Simulation summary

At the MS-B86bl level, Ru at the Fe position in CrFePt6 (P4/mmm) (1 of 4 replaced) (remark: doubtful) shows a density of states N(E) averaged over approximately EF ± 0.4 eV of 1.053 states/eV per atom, a spin polarization near the Fermi level of 20.83 %, a total spin magnetic moment of the cell of 23.42 μB and a maximum local spin moment of 3.468 μB.

According to DFT-r2SCAN, a neutral Ga monovacancy (site 1 of 3) in Sr3Ag2Ga7 (C2/m) (simulation box of 36 atoms) has a density of states N(E) averaged over approximately EF ± 0.4 eV of 0.391 states/eV per atom.